1. excess Rh atom in non-crystalline SiO2, q = +2, E_F = E_g/2 above the VBM, average of the lowest-energy sites of all cells: DD-PBE0 on r2SCAN geometries (remark: not checked against measurements; a learned potential made the glass) solution energy (against a free Rh atom) 0.08 eV
2. added cobalt atom in borosilicate glass with B:Si = 4:15, q = +1, E_F = E_g/2 above the VBM, average of the lowest-energy sites of all cells: DFT (r2SCAN) (remark: not checked against measurements; the glass is a bond-switching model) solution energy (against bulk Co) 2.66 eV, solution energy (against a free Co atom) -1.97 eV
3. an extra Cu atom in borosilicate glass with four B to 15 Si, charge +2, Fermi level at mid-gap, mean over cells' lowest sites: DD-PBE0 on r2SCAN geometries (remark: not checked against measurements; the glass is a bond-switching model) solution energy (against a free Cu atom) 0.12 eV
4. intermetallic NiAl [Pm-3m, no. 221], B_i, minimum-energy position, 2 Ni and 4 Al around B, α-B (rhombohedral) as the reservoir: PBEsol on rescaled r2SCAN geometries (remark: not checked against measurements) solution energy (without zero-point energy) 2.79 eV